When Br substituting for Po in Sr2MgPoO6 (C2/m) (1 in 4) is calculated with r²SCAN, the total spin magnetic moment of the cell is 1 Bohr magnetons and the maximum local spin moment is 0.133 Bohr magnetons.
When a neutral vacant K site in K2TeBr4I2 (I4/m) (36-atom cell) is calculated with r²SCAN (remark: doubtful: the moment doesn't fit the electron count, so bands are partly filled on this k-mesh), the total spin magnetic moment of the cell is 0.750 Bohr magnetons and the maximum local spin moment is 0.030 Bohr magnetons.